Simulation summary

According to ωB97X-D3(BJ), Nb(NH2)2Cl3 + NH3 → Nb(NH2)3Cl2 + HCl (gas-phase protonolysis) has a length of the new niobium–nitrogen bond in the first reaction product of 1.96 Å, a Nb–N Mayer bond order in the first product (new bond) of 1.18, a charge on Nb in the first product from Hirshfeld population analysis of 0.84 e, a H-Cl distance (new bond, second product) of 1.28 Å and a Mayer's bond order for the new hydrogen-chlorine bond in the second-listed product of 0.99.